First-principles data

PBE+U predicts that CdI2-type cobalt iodide has a cell volume per atom of 36.8 Å^3/atom.